Simulation summary

We ran RPBE//rev-vdW-DF2 on HCOOH* → CHOH* + O* on acac-precovered Ru(101̄5) (1.8 acac/nm²) (1.69 nm² cell, acac: acetylacetonate) (remark: the barrier may be far too high, as the path may not begin at the reactant's lowest pose; the barrier may be too low, as DFT didn't follow the whole path) and found that its forward activation barrier from the adsorbed reactant is 0.97 eV and its reverse barrier height, Eb,rev, from products at infinite separation on the surface is 1.88 eV.

We ran optB88-vdW//rev-vdW-DF2 on CH₃CH₂I* → CH₂CH₂I* + H* on acac-precovered Ir(111) (3.1 acac/nm²) (1.61 nm² cell, acac: acetylacetonate) (remark: the same calculation in rev-vdW-DF2 missed its lab check on clean surfaces' barriers; the layer has a lower arrangement that the search missed; the barrier may be too high, as the path starts above the reactants' lowest state; the layer rearranges into a higher form than its reference, and a lower one may exist; the search may have missed a lower arrangement of the layer) and found that its forward activation barrier from the adsorbed reactant is 1.50 eV and its transition-state energy referenced to the vapour-phase reactant is 1.00 eV.